{"compound": "amorphous Ge27As23Se31S19", "method": "r²SCAN+rVV10", "remark": "a learned potential made the glass; this method failed its lab check; its conductivities tend to be low", "k_AF (T = 100 K) [W/m·K]": 0.146, "k_AF (T = 150 K) [W/m·K]": 0.157, "k_AF (T = 200 K) [W/m·K]": 0.162, "k_AF (T = 250 K) [W/m·K]": 0.165, "k_AF (T = 400 K) [W/m·K]": 0.168, "k_AF (T = 500 K) [W/m·K]": 0.168}
{"compound": "Hf₀.₄₈Sr₀.₂₂La₀.₂Ba₀.₁O₁.₅₈ glass", "method": "r²SCAN+rVV10", "remark": "a learned potential made the glass; this method failed its lab check; its conductivities tend to be low", "k_AF (T = 100 K) [W/m·K]": 0.382, "k_AF (T = 150 K) [W/m·K]": 0.496, "k_AF (T = 200 K) [W/m·K]": 0.575, "k_AF (T = 250 K) [W/m·K]": 0.630, "k_AF (T = 400 K) [W/m·K]": 0.713, "k_AF (T = 500 K) [W/m·K]": 0.737}
{"compound": "As₀.₃₈Se₀.₃₇Te₀.₂₅ glass", "method": "r²SCAN+rVV10", "remark": "a learned potential made the glass; this method failed its lab check; its conductivities tend to be low", "k_AF (T = 600 K) [W/m·K]": 0.141}
{"compound": "amorphous silicon-carbon-hydrogen (57 at.% Si, 37 at.% C and 6 at.% H, 2.329 g/cm3)", "method": "r²SCAN+rVV10", "remark": "a learned potential made the glass; this method failed its lab check; its conductivities tend to be low", "k_AF (T = 600 K) [W/m·K]": 0.966}
{"compound": "Hf₀.₆Y₀.₃₄Si₀.₀₆O₁.₈₃ glass", "method": "r²SCAN+rVV10", "remark": "a learned potential made the glass; this method failed its lab check; its conductivities tend to be low", "k_AF (T = 100 K) [W/m·K]": 0.421, "k_AF (T = 150 K) [W/m·K]": 0.580, "k_AF (T = 200 K) [W/m·K]": 0.695, "k_AF (T = 250 K) [W/m·K]": 0.776, "k_AF (T = 400 K) [W/m·K]": 0.903, "k_AF (T = 500 K) [W/m·K]": 0.941}
{"compound": "Hf₀.₅₂Ba₀.₄₈O₁.₅₂ glass", "method": "r²SCAN+rVV10", "remark": "a learned potential made the glass; this method failed its lab check; its conductivities tend to be low", "k_AF (T = 100 K) [W/m·K]": 0.318, "k_AF (T = 150 K) [W/m·K]": 0.403, "k_AF (T = 200 K) [W/m·K]": 0.463, "k_AF (T = 250 K) [W/m·K]": 0.505, "k_AF (T = 400 K) [W/m·K]": 0.569, "k_AF (T = 500 K) [W/m·K]": 0.588}
{"compound": "amorphous La43Al37Hf20 oxide", "method": "r²SCAN+rVV10", "remark": "a learned potential made the glass; this method failed its lab check; its conductivities tend to be low", "k_AF (T = 600 K) [W/m·K]": 0.865}
{"compound": "amorphous Hf62Sr38 oxynitride with 20% N", "method": "r²SCAN+rVV10", "remark": "a learned potential made the glass; this method failed its lab check; its conductivities tend to be low", "k_AF (T = 100 K) [W/m·K]": 0.382, "k_AF (T = 150 K) [W/m·K]": 0.493, "k_AF (T = 200 K) [W/m·K]": 0.572, "k_AF (T = 250 K) [W/m·K]": 0.628, "k_AF (T = 400 K) [W/m·K]": 0.715, "k_AF (T = 500 K) [W/m·K]": 0.741}
{"compound": "amorphous Sb27As17Si12Se44", "method": "r²SCAN+rVV10", "remark": "a learned potential made the glass; this method failed its lab check; its conductivities tend to be low", "k_AF (T = 600 K) [W/m·K]": 0.142}
{"compound": "amorphous C70Si24H6 at 2.014 g/cm³", "method": "r²SCAN+rVV10", "remark": "a learned potential made the glass; this method failed its lab check; its conductivities tend to be low", "k_AF (T = 100 K) [W/m·K]": 0.378, "k_AF (T = 150 K) [W/m·K]": 0.584, "k_AF (T = 200 K) [W/m·K]": 0.738, "k_AF (T = 250 K) [W/m·K]": 0.851, "k_AF (T = 400 K) [W/m·K]": 1.04, "k_AF (T = 500 K) [W/m·K]": 1.11}
{"compound": "aluminum yttrium hafnium oxynitride glass (Al₀.₄₂Y₀.₃₂Hf₀.₂₆O₀.₉₀₂N₀.₄₈₆)", "method": "r²SCAN+rVV10", "remark": "a learned potential made the glass; this method failed its lab check; its conductivities tend to be low", "k_AF (T = 100 K) [W/m·K]": 0.367, "k_AF (T = 150 K) [W/m·K]": 0.517, "k_AF (T = 200 K) [W/m·K]": 0.632, "k_AF (T = 250 K) [W/m·K]": 0.718, "k_AF (T = 400 K) [W/m·K]": 0.861, "k_AF (T = 500 K) [W/m·K]": 0.907}
{"compound": "Zn₀.₄Sn₀.₃₁Al₀.₁₉Ga₀.₁O₁.₄₅ glass", "method": "r²SCAN+rVV10", "remark": "a learned potential made the glass; this method failed its lab check; its conductivities tend to be low", "k_AF (T = 100 K) [W/m·K]": 0.437, "k_AF (T = 150 K) [W/m·K]": 0.586, "k_AF (T = 200 K) [W/m·K]": 0.689, "k_AF (T = 250 K) [W/m·K]": 0.762, "k_AF (T = 400 K) [W/m·K]": 0.877, "k_AF (T = 500 K) [W/m·K]": 0.912}